First-principles data

According to r2SCAN, rhombohedral AcCmN$_2$ (R-3m) has an average Bader volume per Ac atom of 22.3 Å³, an average Bader volume of Cm of 18.7 Å³ and an average Bader volume per N atom of 16.4 Å³.
According to r2SCAN+rVV10 shifted to the HSE06 gap, orthorhombic Cs$_2$RbScBi$_2$ (Ibam) has a n(0) of 2.65, an electronic contribution to the dielectric constant of 7.02, a refractive index at 589 nm of 3.54, a birefringence Δn at long wavelengths of 0.213, a Δn(589 nm) of 0.543 and an optical absorption edge at 1 μm⁻¹ (direct transitions only) of 1.39 eV.
According to r2SCAN, tetragonal Ti$_8$CuAg$_3$ (P4/mmm) has a formation energy from the elements of -0.06 eV/atom.
At the r2SCAN level, tetragonal Sc$_2$MoRh$_9$ (P4/mmm) shows a CIELAB lightness L* of 86, a redness (a*) of 0.00, a b* coordinate in CIELAB colour space of 7 and a metric chroma C*$_{ab}$ of 7.
According to r2SCAN+U, orthorhombic CuMg$_{14}$VO$_{16}$ (Pmmm) has a total magnetic moment per atom of 0.06 μB/atom.
According to r2SCAN+rVV10 shifted to the HSE06 gap, monoclinic C$_{10}$H$_{16}$O$_4$ (P2$_1$) has a n(0) of 1.59, an electronic contribution to the dielectric constant of 2.52, a refractive index at 589 nm of 1.60, a birefringence Δn at long wavelengths of 0.049, a Δn(589 nm) of 0.052 and an Abbe number of 71.
At the r2SCAN level, Ba2LaIr (R3m) shows an unscreened Drude ħω_p of 1.78 eV, a lowest unscreened intraband plasma energy over electric-field directions of 1.67 eV, a lowest volume plasmon energy E$_p$ of 8.62 eV, a solar energy absorption of an opaque layer of 54 %, a T$_{lum}$ (film thickness 10 nm) of 41 % and a width of the photon-energy range with hyperbolic dispersion of 0.00 eV.
At the r2SCAN+U level, monoclinic Rb$_2$InNpBr$_6$ (P2$_1$/c) shows a computed band gap of 2.60 eV.
At the r2SCAN level, D019 Mg$_{0.25}$Cd$_{0.75}$ (P6$_3$/mmc) shows a minimum Mg–Cd interatomic distance of 3.04 Å.
According to r2SCAN+U, O3-NaFeO$_2$ has a B/G of 1.58, a speed of longitudinal sound waves of 7.38 km/s, a shear-wave speed c$_s$ of 4.32 km/s, a Debye-averaged speed of sound of 4.79 km/s, a Θ$_D$ of 649 K and an amorphous limit of the lattice thermal conductivity of 1.8 W/(m·K).
According to r2SCAN, monoclinic VRu$_2$Ir$_6$ (C2/m) has an occupation n_3d per V atom of 3.8, an occupied V 3d band center relative to the Fermi level of -2.35 eV, an occupation n_4d per Ru atom of 7.2, an occupied Ru 4d band center relative to the Fermi level of -3.18 eV, an occupation n_5d per Ir atom of 7.8 and an occupied Ir 5d band center relative to the Fermi level of -3.76 eV.
According to r2SCAN, orthorhombic CaNi$_4$Ir (Cmmm) has a G of 74.1 GPa, a modulus of elasticity of 190 GPa, a Poisson ratio of 0.28, a mass density of 9.14 g/cm^3, a bulk modulus of elasticity of 142 GPa and an elastic anisotropy index Aᵁ of 0.13.
At the r2SCAN level, tetragonal Ta$_3$Au$_2$ (I4/mmm) shows a N_5d(E$_F$) of Ta in states/(eV·Ta atom) of 0.75 and a N_5d(E$_F$) of Au in states/(eV·Au atom) of 0.093.
According to r2SCAN+rVV10, tin-119 Mössbauer spectra of monoclinic RbLiSnTe$_2$ (C2/m) has a Sn Mössbauer isomer shift with respect to CaSnO$_3$ or SnO$_2$ of 2.97 mm/s, a Sn Mössbauer ΔE$_Q$ of 0.71 mm/s, a tin electric field gradient (V$_{zz}$) of -8.22 ×10²¹ V/m² and an EFG asymmetry (Sn) of 0.54.
According to r2SCAN, orthorhombic Ca$_4$Zn$_3$Si (Pmm2) has a width of the photon-energy range with hyperbolic dispersion of 0.00 eV and a ⟨ε$_2$^inter⟩ (800–2500 nm) of 30.
At the r2SCAN+rVV10 level, monoclinic La$_6$Sn$_2$BiTe$_3$ (C2/m) shows an occupation n_5s per Te atom of 1.6, an occupied Te 5s band center relative to the Fermi level of -11.85 eV, an occupation n_5p per Te atom of 4.5 and an occupied Te 5p band center relative to the Fermi level of -3.60 eV.